{"compound": "K3TaSe4", "space_group": "Pnma", "method": "r2SCAN+rVV10", "bulk modulus [GPa]": 19}